Simulation summary

| crystal | system | theory | remark | result |
|---|---|---|---|---|
| a-HfO2 with a surface OH coverage of 6.7 per nm² | reaction acetone → C3H5O* + H* (as an enolate), 1.19 nm² cell | rev-vdW-DF2//r2SCAN+rVV10 | not checked against measurements; one patch of a glass that a learned potential made | reaction energy to the adsorbed products relative to the separated reactants (annealed surface) -0.37 eV |
| bare Ru(0001) | reaction Ru(acac)3 → C15H20O6Ru* + H* (by C-H scission; Ru(acac)3 = tris(acetylacetonato)ruthenium) at a full inhibitor layer of butanethiol (bound by BuSH → C4H9S* + ½ H2; 5.7 per nm²), less one molecule per cell,, 1.57 nm² cell | rev-vdW-DF2//r2SCAN+rVV10 | not checked against measurements; a product has no bond to the surface, and might desorb | reaction energy with the products still adsorbed, referenced to the separated reactants 0.01 eV |
| a-SiO2 with a surface OH coverage of 4.1 per nm² | reaction O-H* + Ta(NtBu)(NMe2)3 → O-Ta(NtBu)(NMe2)2* + HNMe2 (Ta(NtBu)(NMe2)3 = (tert-butylimido)tris(dimethylamido)tantalum) at a full inhibitor layer of (dimethylamino)trimethylsilane (bound by SiMe3(NMe2) + H* → SiC3H9* + C2H7N; 2.8 per nm²), less one molecule per cell,, 1.45 nm² cell | r2SCAN+rVV10 | not checked against measurements; one patch of a glass that a learned potential made; the slab has a lower form | reaction energy with the products still adsorbed, referenced to the separated reactants -1.64 eV; net reaction energy with reactants and products at infinite separation -0.88 eV |
| Si(100)-(2×1):Cl with one Cl per dimer atom | reaction Cl* + Hf(NEtMe)4 → NEtMe* + HfCl(NEtMe)3 (Hf(NEtMe)4 = tetrakis(ethylmethylamido)hafnium), 1.18 nm² cell | rev-vdW-DF2//r2SCAN+rVV10 | not checked against measurements | net reaction energy with reactants and products at infinite separation -0.74 eV; reaction energy between isolated reactants and isolated products, surface annealed -0.86 eV |
| bare W(110) | reaction Hf(NMe2)4 → C8H23HfN4* + H* (by C-H scission; Hf(NMe2)4 = tetrakis(dimethylamido)hafnium) at a full inhibitor layer of pentanenitrile (bound by BuCN → C5H8N* + ½ H2; 2.7 per nm²), less one molecule per cell,, 1.48 nm² cell | r2SCAN+rVV10 | not checked against measurements; other bonds change too | reaction energy with the products still adsorbed, referenced to the separated reactants -1.99 eV |
| bare TiN(100) | reaction Mo(cht)(CO)3 → Mo(cht)(CO)2* + CO* (and then CO leaves to the gas; Mo(cht)(CO)3 = tricarbonyl(cycloheptatriene)molybdenum) at a full inhibitor layer of bis(dimethylamino)dimethylsilane (bound by SiMe2(NMe2)2 → SiC4H12N* + C2H6N*; 1.1 per nm²), less one molecule per cell,, 1.78 nm² cell | rev-vdW-DF2//r2SCAN+rVV10 | not checked against measurements | reaction energy with the products still adsorbed, referenced to the separated reactants -1.81 eV; net reaction energy with reactants and products at infinite separation -0.89 eV |
| disordered RuO2 on Ru(0001) with an OH density of 3.8 nm⁻² (ruthenium native-oxide model) | reaction C3H9OSi* + H2 → C3H10OSi + H* at a full inhibitor layer of (dimethylamino)trimethylsilane (bound by SiMe3(NMe2) + H* → SiC3H9* + C2H7N; 2.5 per nm²), 1.57 nm² cell | RPBE//r2SCAN+rVV10 | r2SCAN+rVV10 missed its lab check on layers' densities and losses; its electronic state is in doubt; one patch of a glass that a learned potential made | reaction energy with the products still adsorbed, referenced to the separated reactants -0.76 eV; net reaction energy with reactants and products at infinite separation -1.07 eV; energy of desorption of the volatile product -0.31 eV |
| bare Mo(110) slab | reaction C5H15N2Si* → CH3* + C4H12N2Si* at a full inhibitor layer of tris(dimethylamino)(methyl)silane (bound by SiMe(NMe2)3 → SiC5H15N2* + C2H6N*; 1.3 per nm²), 1.54 nm² cell | RPBE//r2SCAN+rVV10 | r2SCAN+rVV10 missed its lab check on layers' densities and losses; the products may lie far above their lowest places | reaction energy before product desorption 0.11 eV |
| bare Cu(111) | reaction HfI4 → HfI3* + I* at a full inhibitor layer of butylphosphonic acid (bound by BuPO3H2 → PC4H10O3* + ½ H2; 5.4 per nm²), less one molecule per cell,, 1.48 nm² cell | optB88-vdW//r2SCAN+rVV10 | not checked against measurements; the inhibitors move aside, over an unknown barrier; the reference layer relaxed to a lower form | reaction energy with the products still adsorbed, referenced to the separated reactants -0.67 eV |
| wurtzite CoO(0001) with 5.7 bridging OH per nm² (a model of cobalt's native oxide) | reaction C6H11O* + H2O → C6H12O + OH* at a full inhibitor layer of 3-hexyne (bound by hexyne + H* → C6H11*; 2.8 per nm²), 1.40 nm² cell | r2SCAN+rVV10 | this method missed its lab check on layers' densities and losses | reaction energy with the products still adsorbed, referenced to the separated reactants 0.01 eV; net reaction energy with reactants and products at infinite separation 0.69 eV; energy of desorption of the volatile product 0.67 eV |
| amorphous MoO3 with an OH density of 4.1 nm⁻², as a model of native Mo oxide | reaction Ru(EtCp)2 → C14H17Ru* + H* (by C-H scission; Ru(EtCp)2 = bis(ethylcyclopentadienyl)ruthenium) at a full inhibitor layer of ethanol (bound by EtOH + OH* → C2H5O* + H2O; 3.4 per nm²), less one molecule per cell,, 1.46 nm² cell | rev-vdW-DF2//r2SCAN+rVV10 | not checked against measurements; one patch of a glass that a learned potential made | reaction energy with the products still adsorbed, referenced to the separated reactants -0.77 eV |
| a-InGaZnO4 with a surface OH coverage of 6.9 per nm² | reaction O-H* + RuCp2 → O-Ru(C5H5)* + CpH (RuCp2 = bis(cyclopentadienyl)ruthenium), 1.16 nm² cell | optB88-vdW//r2SCAN+rVV10 | not checked against measurements; one patch of a glass that a learned potential made; the slab has a lower form | reaction energy with the products still adsorbed, referenced to the separated reactants -0.08 eV; net reaction energy with reactants and products at infinite separation 1.56 eV; reaction energy between isolated reactants and isolated products, surface annealed 1.39 eV; energy of desorption of the volatile product 1.65 eV |